Calculated properties

## trigonal Ge (space group P-3m1, no. 164), under -2% of biaxial strain in the (0001) plane
GFN1-xTB (tight binding) results
theoretical gap between the highest occupied and lowest unoccupied levels: 0.000 eV

## kesterite Cu2ZnGeSe4, B incorporated on the Zn sublattice, 1 in 4
DFT (PBEsol) results
theoretical gap between the highest occupied and lowest unoccupied levels: 0.000 eV